Calculated properties

Q: What does r2SCAN+rVV10 give for LaCoSi₃ (space group I4mm)?
A: The density is 5.64 g/cm³, the energy above competing phases is -6 meV/atom, the cohesive energy is 5.38 eV/atom and the states at Fermi level is 0.37 per eV per atom.

Task: estimate the r²SCAN result for copper germanium telluride (space group Imm2).
Answer: density 6.01 g/cm³, energy above competing phases 12 meV/atom, cohesive energy 3.20 eV/atom and states at Fermi level 0.16 per eV per atom
When Cu2GeTe3 (phase not stated) is measured, the density is 6.13 g/cm³ (300 K).

Task: estimate the HSE result for Ca₈Mn₈ZrSi₇O₃₂ (space group Cm).
Answer: density 3.55 g/cm³ and energy above competing phases 29 meV/atom

Task: estimate the r²SCAN result for SiBr₃F (space group Pnma).
Answer: density 2.85 g/cm³, energy above competing phases 17 meV/atom and cohesive energy 3.42 eV/atom

Task: estimate the r²SCAN result for Zr₅N₄ (space group P-3m1).
Answer: density 7.02 g/cm³, energy above competing phases 19 meV/atom, cohesive energy 7.03 eV/atom and states at Fermi level 0.46 per eV per atom

Task: estimate the r2SCAN+rVV10 result for Sc6Se2S3 (space group C2/m).
Answer: density 4.03 g/cm³, energy above competing phases 56 meV/atom, cohesive energy 5.46 eV/atom and states at Fermi level 0.46 per eV per atom

Q: What does r²SCAN give for Ba₁₆MnHf₇O₃₂ (space group P4/mmm)?
A: The density is 7.24 g/cm³, the energy above competing phases is 7 meV/atom and the cohesive energy is 6.38 eV/atom.

Q: What does r²SCAN give for Bi₁₅InV₁₆O₆₄ (space group I-4m2)?
A: The density is 6.21 g/cm³, the energy above competing phases is 8 meV/atom and the cohesive energy is 5.17 eV/atom.

Q: What does r²SCAN give for Mg₂ScCr₃S₈ (space group R-3m)?
A: The density is 3.07 g/cm³, the energy above competing phases is 21 meV/atom and the cohesive energy is 4.39 eV/atom.

Task: estimate the r²SCAN result for CrMoO₄ (space group Cmmm).
Answer: density 5.65 g/cm³, energy above competing phases 17 meV/atom and cohesive energy 5.66 eV/atom

Task: estimate the r2SCAN+rVV10 result for LiBaSb (space group P6₃/mmc).
Answer: density 4.65 g/cm³, energy above competing phases -70 meV/atom and cohesive energy 3.35 eV/atom

Q: What does r²SCAN give for Ca5Ga6O14 (space group Cmc21)?
A: The density is 4.13 g/cm³, the energy above competing phases is 2 meV/atom and the cohesive energy is 5.28 eV/atom.

Q: What does r²SCAN give for Cu₂HgSnTeSe₃ (space group Cm)?
A: The density is 6.47 g/cm³, the energy above competing phases is 29 meV/atom and the cohesive energy is 2.96 eV/atom.

Q: What does r²SCAN give for Ca₂BiGaO₆ (space group P2₁/c)?
A: The density is 6.21 g/cm³, the energy above competing phases is 8 meV/atom and the cohesive energy is 4.84 eV/atom.

Q: What does r²SCAN give for Pd₃Pb₂P (space group Cmc2₁)?
A: The density is 10.90 g/cm³, the energy above competing phases is -10 meV/atom, the cohesive energy is 3.93 eV/atom and the states at Fermi level is 0.30 per eV per atom.

Q: What does r2SCAN+rVV10 give for C6H9AsO6 (space group R3c)?
A: The density is 1.91 g/cm³, the energy above competing phases is 145 meV/atom and the cohesive energy is 4.63 eV/atom.